Au3Sb (space group No. 59) / PET-OMat-S (machine-learned potential) / volume: 20.3 Å³/atom